DFT results

TASK predicts that a regular Si atom (as a self-trapping site) near the interface of monoclinic HfO2(001) on amorphous SiO2 (0.6 Å into the amorphous SiO2 from interface 1, at a site bonded to 4 O) (remark: one site in one model; a metastable level in HSE06; the carrier is trapped on other atoms nearby; involves a charge at which the stack's own anions bond to each other; the same calculation in HSE06 missed its lab check) has a transition level above valence band of monoclinic HfO2 (+2/+1) of 0.41 eV.